DFT results

Task: estimate the LAK with a full core hole on r2SCAN geometries result for an O atom (neighbours Ga at 1.85 Å (which has 4 O), Ga at 1.86 Å (4 O), Ga at 1.97 Å (4 O)) in low-density a-InGaZnO₄ (ρ = 4.75 g/cm³) (defect-free, quenched sample 8, 1 eV broadening, energy scale calibrated to ZnO's measured peak) (remark: such values missed their lab check; a learned potential made the glass).
Answer: O K-edge absorption threshold (taken at a cross-section of 0.25 Mb) 532.75 eV, center of mass of the O K-edge XAS spectrum between 528 and 548 eV 538.73 eV, X-ray absorption peak energy E_p (O K edge, 1st of 2 peaks) 535.1 eV and O K-edge NEXAFS peak energy (2nd peak out of 2) 539.9 eV